amorphous HfO2 with 6.7 OH/nm², reaction HfCp(NMe2)3 → HfCp(NMe2)3* (between the inhibitors; HfCp(NMe2)3 = (cyclopentadienyl)tris(dimethylamido)hafnium) at a full inhibitor layer of 1,3-dimethylimidazol-2-ylidene (bound by IMe + H* → C5H9N2*; 0.8 per nm²), 1.19 nm² cell, gas at 10 Pa; transition-state theory on HSE06-D3(BJ)//r2SCAN+rVV10 (remark: not checked against measurements; from a constrained structure, not a true saddle; one patch of a glass that a learned potential made; the product can fall back, so it assumes a further step that takes 1 s; the top may be a constrained point on the way into the layer; with estimated vibrations); log10 of the net turnover frequency in s⁻¹ at 150 °C, neglecting competing reactions 2.7; log10 of the net turnover frequency in s⁻¹ at 250 °C, neglecting competing reactions -1.5; log10 of the net turnover frequency in s⁻¹ at 350 °C, neglecting competing reactions -4.3